First-principles data

MnV₄O₁₂ in C2, monoclinic / r²SCAN+U shifted to the HSE06 gap / refractive index at long wavelengths 2.20 / electronic permittivity 4.86 / refractive index at 589 nm 2.32 / birefringence at long wavelengths 0.097 / birefringence at 589 nm 0.103 / Abbe number 13
La₂CuZn₂ in C2/m, monoclinic / r²SCAN / states at the Fermi level per eV per atom of its element (La 5d) 1.07 / states at the Fermi level per eV per atom of its element (La 4f) 0.13 / states at the Fermi level per eV per atom of its element (Cu 3d) 0.094 / states at the Fermi level per eV per atom of its element (Zn 3d) 0.012